* N_O in amorphous Ga-Zn oxide (Ga:Zn = 2:1), site: O, original bonds: O–Ga 1.83 Å, O–Ga 1.84 Å, O–Zn 2.02 Å: DD-PBE0 (remark: a learned potential made the glass; not checked against measurements, and a related check on crystals missed; one site in one model) reaction energy Er for occupying the vacant O site from ½N2 (charge state going from 0 to -1, electron chemical potential at the CBM, negative if downhill) -0.59 eV, reaction energy Er for occupying the vacant O site from ½N2 (charge state going from +2 to -1, electron chemical potential at the CBM, negative if downhill) -3.13 eV